Simulation summary

Formula, Space group, Case, Functional, Remark, Result
Hf₂SnS₂Se₄, "P3m1, trigonal", +1.5% biaxial strain in the (0001) plane, optB86b-vdW, -, volume per atom 24.9 Å^3/atom
TaMoRuPt, "Pmmm, orthorhombic", -, PET-MAD-S 1.6 (machine-learned potential), -, softest optical mode frequency at q = 0 (negative if unstable) 101.4 1/cm
YInGe2O7, C2, -2% biaxial strain in the (001) plane, r2SCAN meta-GGA, without LO-TO splitting, top zone-centre optical mode 941 1/cm
Cd₅SnS₄Se₂, "P3̄m1, trigonal", on the lattice of Pb5SnS4Se2, r2SCAN meta-GGA, without LO-TO splitting, top zone-centre optical mode 186 1/cm
Ga₃Al₂N₂Sb₃, "R3m, rhombohedral", -, HSE12s, -, volume per atom 21.2 Å^3/atom
HgZn₂Se₃, "Imm2, orthorhombic", -, CAM-B3LYP, -, computed lowest direct bandgap 3.784 eV
Ge₂Si, "I4₁/amd, tetragonal", +1% biaxial strain in the (110) plane, DFT (PBEsol), -, volume per atom 22.0 Å^3/atom
Ga4AsPSb2, I-4, +1.5% uniaxial strain along [100], DFT-LDA, -, volume per atom 24.2 Å^3/atom
IrGaS, Pmn21, -, r2SCAN meta-GGA, -, electron effective mass 0.57 m_e
AuAsSe, "Cm, monoclinic", -, rVV10, -, volume per atom 22.9 Å^3/atom
HfZr₂N, "C2, monoclinic", +1% uniaxial strain along [100], DFT (PBEsol), -, softest optical mode frequency at q = 0 (negative if unstable) 87.44 1/cm
ScRh₂NiB, "P4/mmm, tetragonal", -, rev-vdW-DF2, without LO-TO splitting, top zone-centre optical mode 623 1/cm